First-principles data

Task: estimate the DFT-PBEsol result for the band of the torsion of CH3 bonded to C (mixed with the torsion of CH3 bonded to N; one mode per cell) at the reacting site after the step Hf(NEtMe)4 → Hf(NEtMe)3* + NEtMe* on bare β-Si3N4(0001) (1.5 nm² cell) (remark: such values missed their lab check in r2SCAN+rVV10; the product may have lower forms; less sure, as it couples to atoms that were held).
Answer: harm. freq. 293 cm⁻¹

Task: estimate the HISS result for N occupying the oxygen site in amorphous 4:1:1 In-Ga-Zn oxide (O site with original O–In bond lengths of 2.14, 2.18, 2.24 and 2.40 Å, E$_F$ at the CBM, referenced to ½N$_2$ and ½O$_2$) (remark: a learned potential made the glass; not checked against measurements, and a related check on crystals missed; a single hole may be bound too weakly; one site in one model).
Answer: energy required to form the defect in charge state 0 4.95 eV

Task: estimate the RPBE on rescaled rev-vdW-DF2 geometries result for the Si-terminated TaSi$_2$(10$\bar{1}$2) surface with one Si atom at 4.2 Å depth replaced by Cl (remark: the same calculation in rev-vdW-DF2 missed its lab check on pure metals).
Answer: substitution energy of Cl for Si (Cl referenced to gas-phase HCl minus ½ H$_2$, Si to solid Si) 3.92 eV

Task: estimate the RPBE ΔSCF on r2SCAN+rVV10 geometries result for an S atom (in C2H5S; bonded to C, and to 3 Rh of the surface) of reacted EtSH (split into C2H5S (on Rh) and H (on Rh)) on bare Rh(111) surface (surface concentration Γ = 1.01 nm⁻²) (remark: its lab check passed, but had no case like this; other products may be lower).
Answer: Fermi-referenced S 2p3/2 XPS binding energy calibrated to a single measured peak 162.92 eV

Task: estimate the ωB97M-V//ωB97X-D3(BJ) result for gaseous InMe(NEtMe)⁻ (anion of: (ethylmethylamido)(methyl)indium).
Answer: ground-state multiplicity 1

Q: What does HSE06-D3(BJ)//r2SCAN+rVV10 with a ωB97M-V cluster correction give for the etch step (*O)3SiF + CF4(g) → (*O)2SiF2 + *OCF3 (CF4 breaking the Si-O back bond) on α-cristobalite SiO2(101) with 4.9 single silanols per nm² (1.63 nm² cell) (remark: not checked against measurements)?
A: The E$_{ads}$ of the reactant (negative if bound) is -0.18 eV and the product energy minus the sum of the isolated reactant energies is 0.45 eV.

Task: estimate the PBEsol on HSE06 geometries result for a defect pair of a substitutional P impurity at the Si site and an interstitial H atom (P$_\text{Si}$–H$_\text{i}$) in orthorhombic disilicon dinitride oxide [Cmc2$_1$] (q = +1, S = 1/2, approximately C1 symmetry) (remark: this charge is never the stable one).
Answer: total spin population on the H atoms 0.82 electrons, total spin population on the N atoms 0.11 electrons, total spin population on the O atoms 0.06 electrons, total spin population on the P atoms 0.00 electrons and total spin population on the Si atoms 0.01 electrons

Task: estimate the DFT-r2SCAN result for interstitial H in loosely packed, low-density amorphous InGaZnO$_4$ (5.24 g/cm³) (defect charge -1, H bridging two Zn at 1.69 and 1.81 Å, H to nearest O 2.65 Å) (remark: a learned potential made the glass; this method's wavenumbers just missed their lab check).
Answer: wavenumber of the stiffest harmonic H mode 1424 cm⁻¹ and net charge on H by Bader partitioning -0.44 e

Task: estimate the CCSD(T) with measured sublimation enthalpies and rev-vdW-DF2's formation energy of the solid result for the reaction MoCl5(g) + 13/4 SiH3Cl(g) → MoSi2(s) + 5/4 SiCl4(g) + 13/4 H2(g) + 13/4 HCl(g).
Answer: 298 K reaction enthalpy -4.50 eV

Task: estimate the DFT-HSE06 result for a Si dangling bond (backed by three Si) near the interface of HfO2/nitrided SiO2 on Si(001) (1.1 Å into the Si from interface 1, the upper (001) face of Si against SiO2, Fermi level at the VBM of Si, against H2 molecules) (remark: one site in one model; not checked against measurements).
Answer: formation energy in charge state +1, referenced to the H-passivated site 0.31 eV, formation energy in charge state 0, referenced to the H-passivated site 0.71 eV and formation energy in charge state -1, referenced to the H-passivated site 1.44 eV

Q: What does DFT-r2SCAN give for Ni on Zr's site in ZrO2 [P42/nmc]?
A: The on-site magnetic moment of Ni in the +6 charge state, integrated over the PAW sphere is 0.11 μ_B, the on-site magnetic moment of Ni in the +5 charge state, integrated over the PAW sphere is 0.02 μ_B, the on-site magnetic moment of Ni in the -1 charge state, integrated over the PAW sphere is 1.98 μ_B, the on-site magnetic moment of Ni in the -2 charge state, integrated over the PAW sphere is 1.69 μ_B and the on-site magnetic moment of Ni in the -3 charge state, integrated over the PAW sphere is 0.93 μ_B.

Q: What does rev-vdW-DF2 give for cyclo-C(CH$_2$CH$_3$)CH$_2$CH$_2$CHCH_ads at the Al/Ir-terminated IrAl(110) surface (remark: this method missed its lab check)?
A: The ΔE$_{form}$ (ref. CH$_4$(g) and H$_2$(g)) is 5.05 eV.

Task: estimate the LAK + Landauer transport result for S substituting for Ni at the Σ7 (321)[-111] symmetric tilt grain boundary in CsCl-type NiAl (3.26 solute atoms per nm²) (remark: the same calculation in r2SCAN missed its lab check on pure metals' clean boundaries; the solute changed the boundary's structure; may not be converged).
Answer: ΔRA relative to the clean boundary 0.765 fΩ m², resistance-area product 1.56 fΩ m², mean electron reflection probability 61.9 % and specific Landauer conductance (per unit area) 0.3978 ×10¹⁵ S/m²

Task: estimate the LAK on r2SCAN geometries result for an O atom (bonded to 1 In, 1 Ga and 1 Zn at 1.83 to 2.15 Å) in non-crystalline In–Ga–Zn oxide with [In]:[Ga]:[Zn] = 1:3:2 (no defects, quench #5) (remark: such values missed their lab check; a learned potential made the glass).
Answer: C_Q (e²qQ/h) of ¹⁷O 4.90 MHz

Task: estimate the DD-r2SCAN result for C on O's site next to Ti on Hf's site in HfO2 [Pca21] (in its lowest form at each charge) (remark: not checked against measurements).
Answer: Ω$_{rel}$ for q = -2 with E$_F$ at the valence-band maximum 4.4 Å³, ΔV$_{rel}$ (q = -2, E$_F$ = E$_C$) 0.8 Å³, change in formation energy per unit tensile biaxial strain in the (001) plane for charge state -2 with the Fermi level at the valence band maximum -54 meV/% and linear coefficient of E$_f$(ε) for uniaxial stress in the [100] direction, ε > 0 in tension, charge state -2, ε$_F$ at the VBM 14 meV/%

Task: estimate the DFT-r2SCAN result for a defect pair of a substitutional B impurity at the Si site and an interstitial F atom (B$_\text{Si}$–F$_\text{i}$) in 4H-silicon carbide [P6$_3$mc] (4H polytype, charge 0, Cs symmetry, atom: the defect's F, with 1 C and 1 B as neighbours) (remark: the structure may be metastable in r2SCAN).
Answer: bond angle θ(C-F-B) 147 °

Q: What does transition-state theory on optB88-vdW//r2SCAN+rVV10 (no better than guessing on published processes) give for the initial uptake of MoCl5 after the inhibitor pyridine (100 Pa; a layer with a one-molecule gap in each cell wherever it stays) on clean Mo(110) vs. amorphous TiO$_2$ with 4.1 OH/nm² (precursor pressure at the surface 10 Pa) (remark: r2SCAN+rVV10 missed its lab check on sticking probabilities; first steps on ideal surfaces, not a film's selectivity; one patch of a glass that a learned potential made; this approach missed its lab check on selectivity; uptake on Mo(110) may be too high)?
A: The decadic logarithm of the uptake rate ratio r(Mo(110))/r(TiO$_2$) at 250 °C is 0.0 and the decadic logarithm of the uptake rate ratio r(Mo(110))/r(TiO$_2$) at 400 °C is 0.1.

Task: estimate the DFT-r2SCAN result for the recoil ejection of F from the surface of clean Cu(111) surface after addition of 1.5 F/nm² (F recoil perpendicular to and away from the surface, outermost site, 3 F–Cu surface bonds, cell area 0.66 nm², 0 K).
Answer: mean length of its F-Cu bonds to the surface (before the kick) 2.07 Å, q$_{Bader}$ of the kicked F (before the kick) -0.73 e and mean Bader charge on the bonded Cu neighbors before the kick 0.19 e

Q: What does scalar-relativistic r2SCAN give for a pair of neutral Ir atoms in vacuum (collision treated classically, repulsive wall only, lowest state found, as a function of relative translational energy) (remark: not checked against measurements)?
A: The σ$_{MT}$(E = 100 eV) is 5.24 Å², the σ$_{MT}$(E = 300 eV) is 3.64 Å², the σ$_{MT}$(E = 1000 eV) is 2.23 Å² and the σ$_{MT}$(E = 3000 eV) is 1.32 Å².

Q: What does ωB97M-V//ωB97X-D3(BJ) give for the gas-phase dissociative electron attachment e⁻ + InMe(AsH3) → InMe⁻ + AsH3 (remark: not checked against measurements)?
A: The thermodynamic threshold (T = 0 K) is 0.00 eV.

Q: What does rev-vdW-DF2 give for an ordered monolayer of the thiol C18H38S (R-SH → RS* + H*, R = octadecyl, H* on a surface anion) on bare wurtzite ZnO(10-10) (4.47 molecules per nm², 3 per cell) (remark: this kind of calculation missed its lab check; such tilts were far too large)?
A: The avg. tail tilt vs. surface normal is 39.7 °.

Task: estimate the DFT (LDA) result for wurtzite AlN with 25% Ca and 25% Si on the cation sublattice (no applied stress, one SQS realization with cell contents Al$_{24}$Ca$_{12}$Si$_{12}$N$_{48}$, uniformly poled (one domain)) (remark: not checked against measurements).
Answer: elastic modulus C11 264 GPa, elastic modulus C12 124 GPa, elastic modulus C13 113 GPa, elastic modulus C33 262 GPa and elastic modulus C44 84 GPa

Q: What does CCSD(T)//ωB97X-D3(BJ) give for the gas-phase dissociative electron attachment e⁻ + LuMe → Lu + CH3⁻ (remark: not checked against measurements; an atom's spin-orbit lowering may be too small)?
A: The thermodynamic threshold (T = 0 K) is 3.10 eV.

Task: estimate the rev-vdW-DF2//r2SCAN+rVV10 result for the etch step *MoBr + *Br → MoBr2(g) (the Mo is an adatom, and takes Br from the terrace) on (110) surface of molybdenum carrying 0.9 Br per nm² on the terrace (1.12 nm² surface cell) (remark: not checked against measurements; the open-shell product is less sure).
Answer: energy cost of releasing the gaseous product from its lowest adsorbed form found 6.18 eV

Task: estimate the PBEsol (partly with r2SCAN force constants) + T-matrix and Boltzmann transport result for an interstitial Fe atom (Fe$_\text{i}$) in bixbyite indium oxide [Ia$\bar{3}$] (net charge: +3, unpaired electrons: 5, free-carrier scattering omitted) (remark: the same calculation in r2SCAN missed its lab check on dopants that give free carriers; the defect's scattering is probably a little low; leaves out scattering by the defect's spin or reorientation; rough, as an atom is too loosely held to be harmonic).
Answer: κ$_L$ at 300 K with 1 × 10¹⁷ defects/cm³ 12.7 W m⁻¹ K⁻¹, κ$_L$ at 300 K with 1 × 10¹⁸ defects/cm³ 12.3 W m⁻¹ K⁻¹, phonon contribution to the thermal conductivity at 300 K with 1 × 10¹⁹ defects per cm³ 10.4 W m⁻¹ K⁻¹ and lattice heat conductivity for 1 × 10²⁰ defects per cubic centimetre at 300 K 5.86 W m⁻¹ K⁻¹

Q: What does DFT-r2SCAN give for cubic silicon [Fd$\bar{3}$m] (under equibiaxial tensile strain in the (110) plane, relaxed along the normal)?
A: The elastic strain energy per atom under a biaxial strain of 0.8% is 1.8 meV per atom, the elastic strain energy per atom under a biaxial strain of 2% is 10.9 meV per atom, the elastic strain energy per atom under a biaxial strain of 4% is 42.4 meV per atom, the elastic strain energy per atom under a biaxial strain of 6% is 92.3 meV per atom, the elastic strain energy per atom under a biaxial strain of 8% is 158.0 meV per atom and the elastic strain energy per atom under a biaxial strain of 10% is 237.1 meV per atom.

Task: estimate the harmonic transition-state theory on RPBE//rev-vdW-DF2 result for the reaction Co(Me-amd)2* → Co(Me-amd)* + Me-amd* on Si-terminated CoSi2(111) (Me-amd: N,N'-dimethylacetamidinate) (remark: no saddle, as the path falls straight to the products).
Answer: log₁₀ of the forward rate constant k$_f$ (s⁻¹) at 200 °C 11.0, log₁₀ of the forward rate constant k$_f$ (s⁻¹) at 300 °C 11.2, log₁₀ of the forward rate constant k$_f$ (s⁻¹) at 400 °C 11.3, log10 of the reverse reaction rate per site in s⁻¹ at unit coverages and 300 °C -1.0 and reactive sticking coefficient at 300 °C (log10) 0.0

Q: What does LAK on r2SCAN geometries give for 3C-SiC (F-43m) at a substitutional In doping level of 7.6×10²⁰/cm³ (1.56% of C sites) (neutral dopants in a periodic supercell, undoped r2SCAN lattice parameters, without SOC) (remark: not checked against measurements)?
A: The computed mean energy of the second-lowest majority-spin impurity band in the gap (above the valence band edge) is 1.56 eV, the computed bottom of the second-lowest majority-spin impurity band in the gap (above the valence band edge) is 1.41 eV, the computed top of the second-lowest majority-spin impurity band in the gap (above the valence band edge) is 1.72 eV, the filling of the second-lowest majority-spin impurity band in the gap is 100 %, the share on In of the second-lowest majority-spin impurity band in the gap is 31 % and the contribution of the neighbors of In to the second-lowest majority-spin impurity band in the gap is 25 %.

Task: estimate the B3LYP-D4/C-PCM with no outer waters result for [Ce(HO$_2$)$_2$(OH)(H$_2$O)$_4$]⁰(aq) (roughly square antiprismatic, doublet, ligand bound by 2 O and 1 OH, protonated at O and coordinated O; ligand, in any protonation state: peroxide).
Answer: d(O–H) of the most positively charged hydrogen 0.970 Å, zero-point vibrational energy 361.8 kJ mol⁻¹ and number of atoms coordinated to Ce 8

Task: estimate the r2SCAN+rVV10 result for the reaction O-H* + Ir(acac)3 → O-Ir(acac)2* + Hacac (first ligand exchange) on hydroxylated α-Al$_2$O$_3$(0001) with 15.3 bridging OH/nm² (1.37 nm² surface cell) (remark: this method missed its lab check on barriers; a higher saddle may lie on the way; a structure isn't fully relaxed; crowded by its periodic images).
Answer: ΔE‡ measured from the infinitely separated reactants 0.34 eV

Task: estimate the LAK on r2SCAN geometries result for an O atom (bonded to 3 In at 2.07 to 2.19 Å) in amorphous In-Ga-Zn oxide (In:Ga:Zn = 2:1:1) (defect-free, quenched sample 5) (remark: such values missed their lab check; a learned potential made the glass).
Answer: C_Q (e²qQ/h) of ¹⁷O 4.48 MHz

Task: estimate the DFT (LDA) result for wurtzite ZnO with 25% Li and 25% Sc on the cation sublattice (cell and ions relaxed to zero stress, single Zn$_{24}$Li$_{12}$Sc$_{12}$O$_{48}$ SQS cell) (remark: not checked against measurements).
Answer: thickness-mode electromechanical coupling coefficient kt² 35.7 %